First-principles data

[MACE-MPA-0 (machine-learned potential)] Si3C2Ge (I-4m2) (remark: doubtful: it relaxed to a cell whose proportions differ from the given one's by over 8%): E_f = 0.04 eV per atom
[DFT (PBE)] SnSi3 (P-4m2), Ga at the Sn position (Ga_Sn), 1/8 substitution: lattice constant a = 4.034 Å, c lattice constant = 5.781 Å, doped-site bond distance d_avg, averaged over the 4 nearest neighbours = 2.426 Å, per-atom volume change ΔV/V0 = -1.469 %
[DFT (PBE)] Al2In3P3As2 (R3m), (11-20) slab, film thickness 4.1 Å: calculated VBM–CBM gap = 1.89 eV
[vdW-DF-C09] InSbSeTe2 (R3m), sheet, 1 layer (remark: doubtful): VBM depth below vacuum = 4.81 eV
[DFT (PBEsol)] TiMoSi2 (Pmn21), (100) surface, 5.9 Å film: workfunction = 4.49 eV
[PET-MAD-S 1.6 (machine-learned potential)] LuZrAu4 (C2/m): E_f = -0.76 eV per atom
[SevenNet-0 (machine-learned potential)] NiRu (C2/m), (100) slab, film thickness 12.5 Å: surface formation energy = 2.14 J m-2
[DFT (PBEsol)] NiCuAl2 (P4/mmm): lattice constant a = 2.890 Å, c lattice constant = 5.877 Å